First-principles data

monoclinic ZrO2, barium-on-zirconium substitution (BaZr), charge -1, spin 1/2, about C1 symmetry, nucleus: Ba with 8 O at 2.39 to 3.28 Å, part of the defect, 4.45 Å from the atom with the most spin
functional: PBEsol on HSE06 geometries
remark: this charge is never the stable one; the isotropic part lacks core polarization
isotropic ¹³⁷Ba hyperfine coupling a: 79.9 MHz
anisotropic ¹³⁷Ba hyperfine parameter b (A∥ = a + 2b): 32.8 MHz